First-principles data

| Compound | Space group | System | Theory | Remark | Result |
|---|---|---|---|---|---|
| monoclinic ZrO2 | P21/c | C on O's site next to Ga on Zr's site, charge 0, spin 1/2, on the O site with 3 Zr at a mean 2.09 Å, about C1 symmetry, nucleus: O with 4 Zr at 2.13 to 2.36 Å, 2.81 Å from the atom with the most spin | r2SCAN on HSE06 geometries | this charge is never the stable one; in a test radical the isotropic part was over 25% off the all-electron value | isotropic ¹⁷O hyperfine coupling a -10.1 MHz; axial ¹⁷O hyperfine coupling b (A∥ = a + 2b) -2.76 MHz |
| baddeleyite-type HfO2 | - | S_O-Ti_Hf associate, charge +1, spin 1/2, on the O site with 3 Hf at a mean 2.08 Å, about C1 symmetry, nucleus: O with 4 Hf at 2.15 to 2.26 Å, 2.89 Å from the atom with the most spin | r2SCAN on HSE06 geometries | this charge is never the stable one; in a test radical the isotropic part was over 25% off the all-electron value | isotropic ¹⁷O hyperfine coupling a -14.1 MHz; axial ¹⁷O hyperfine coupling b (A∥ = a + 2b) -6.41 MHz |
| sapphire (Al2O3) | - | Os_Al defect, charge 0, spin 1/2, about C3 symmetry, nucleus: O with 4 Al at 1.84 to 1.98 Å, 3.85 Å from the atom with the most spin, mean of 3 alike | DD-PBE0 on HSE06 geometries | - | isotropic ¹⁷O hyperfine coupling a -1.40 MHz; axial ¹⁷O hyperfine coupling b (A∥ = a + 2b) -0.39 MHz; quadrupole coupling eQVzz/h of ¹⁷O 2.27 MHz; net spin on the atom (in its Voronoi cell) 0.001 electrons |
| α-quartz SiO2 | P3221 | As on Si's site next to Hf on Si's site, charge 0, spin 1/2, about C1 symmetry, nucleus: O with 1 As at 1.72 Å and 1 Hf at 1.97 Å, 1.72 Å from the atom with the most spin | r2SCAN on HSE06 geometries | this charge is never the stable one; in a test radical the isotropic part was over 25% off the all-electron value | isotropic ¹⁷O hyperfine coupling a -8.25 MHz; axial ¹⁷O hyperfine coupling b (A∥ = a + 2b) -5.36 MHz |
| zircon-type HfSiO4 | - | F_O-P_Si associate, charge +1, spin 1/2, about Cs symmetry, nucleus: O with 1 Si at 1.64 Å and 2 Hf at 2.13 to 2.28 Å, 2.78 Å from the atom with the most spin, mean of 2 alike | r2SCAN on HSE06 geometries | this charge is never the stable one; in a test radical the isotropic part was over 25% off the all-electron value | isotropic ¹⁷O hyperfine coupling a -24.6 MHz; axial ¹⁷O hyperfine coupling b (A∥ = a + 2b) -8.46 MHz |
| ordered Hf0.5Zr0.5O2 | Pc | Al_Zr-Ti_Hf associate, polar orthorhombic phase, Hf and Zr in alternate (001) planes, charge 0, spin 1/2, about C1 symmetry, nucleus: O with 1 Al at 1.98 Å, 1 Zr at 2.03 Å and 1 Hf at 2.14 Å, 2.47 Å from the atom with the most spin | hybrid DFT (HSE06) | a lower, rearranged state exists | isotropic ¹⁷O hyperfine coupling a -17.0 MHz; axial ¹⁷O hyperfine coupling b (A∥ = a + 2b) -15.2 MHz; quadrupole coupling eQVzz/h of ¹⁷O -1.32 MHz; field-gradient asymmetry η 0.61; net spin on the atom (in its Voronoi cell) 0.087 electrons; net s spin on the atom (in its PAW sphere) 0.003 electrons |
| B1 MgO | - | Ga_Mg-Ti_Mg associate, charge 0, spin 1/2, about C2v symmetry, nucleus: O with 1 Ga at 2.08 Å and 5 Mg at 2.12 to 2.15 Å, 4.35 Å from the atom with the most spin, mean of 2 alike | r2SCAN on HSE06 geometries | this charge is never the stable one; in a test radical the isotropic part was over 25% off the all-electron value | isotropic ¹⁷O hyperfine coupling a 16.3 MHz; axial ¹⁷O hyperfine coupling b (A∥ = a + 2b) 1.71 MHz |
| wurtzite ZnO | P63mc | Ag_Zn-V_O associate, charge 0, spin 1/2, about Cs symmetry, nucleus: O with 4 Zn at 1.94 to 1.99 Å, 3.5 Å from the atom with the most spin, mean of 2 alike | DD-PBE0 on HSE06 geometries | this charge is never the stable one | isotropic ¹⁷O hyperfine coupling a -13.4 MHz; axial ¹⁷O hyperfine coupling b (A∥ = a + 2b) -4.56 MHz; quadrupole coupling eQVzz/h of ¹⁷O -0.84 MHz; net spin on the atom (in its Voronoi cell) 0.028 electrons |